Calculated properties

formula & space group & theory & average electron effective mass [m0] \\
\hline
CsRbMnF$_{6}$ & F$\bar{4}$3m & r2SCAN+U & 6.10 \\
tetragonal F1 Pb1 Sb1 Se2 & P4/nmm & r2SCAN+rVV10 & 0.15 \\
MgSe & Pmmn & r2SCAN+rVV10 & 0.24 \\
Ba$_{3}$MgTaNbO$_{9}$ & P3m1 & r2SCAN meta-GGA & 1.10 \\